DFT results

At the r2SCAN on HSE06 geometries level, the Na-vacancy pair (NaMg–VMg) in magnesia (MgO) (charge -1, spin 1, about C2v symmetry, nucleus: Mg with 6 O at 2.02 to 2.17 Å, 2.17 Å from the atom with the most spin, mean of 2 alike) shows a quadrupole coupling eQVzz/h of ²⁵Mg of 3.40 MHz and a net spin on the atom (in its Voronoi cell) of 0.007 electrons.